HSE06 hybrid DFT gives CaInZn(101̄0) surface in P6̄2m, No. 189 (18.8 Å slab) a calculated band gap of 0.00 eV.
HISS gives Ag₂BeS₄Sn(100) surface in I4̄, No. 82 (8.4 Å slab) a calculated band gap of 2.75 eV.
PBEsol+DMFT gives a (110) film of WMoGe4 (about 9 Å thick, with Ti for the outermost Mo) a calculated band gap of 0.00 eV.
HSE06 hybrid DFT predicts that CrMo₄V₄(110) surface in I4/mmm, No. 139 (6.4 Å slab) has a calculated band gap of 0.00 eV.
HSE06 hybrid DFT gives HfLaO₁₄Y₃Zr₃ in R3̄m, No. 166 a calculated band gap of 4.79 eV.
sX-LDA gives Be₂HgS₄Zn in Pm, No. 6 a calculated band gap of 2.33 eV.
PBE0@PBE predicts that Cd₄SeTe₃ in Amm2, No. 38 has a calculated band gap of 1.80 eV.
PBE0 predicts that KNaO in Cmmm, No. 65 has a calculated band gap of 2.72 eV.
GGA-PBEsol predicts that AlLa₂Pd₆(0001) surface in R3̄m, No. 166 (17.4 Å slab) has a calculated band gap of 0.00 eV.
HISS gives As₂BaCu₄(101̄0) surface in R3̄m, No. 166 (6.0 Å slab) a calculated band gap of 0.00 eV.
HSE06 hybrid DFT predicts that a (110) film of WRu2Si (about 8 Å thick (on the ordered crystal's own axes), with Fe for the outermost Ru) has a calculated band gap of 0.00 eV.
GW (G₀W₀@r2SCAN) predicts that a sheet of MnRhCl6 in C2 (1 layer) has a calculated band gap of 2.57 eV.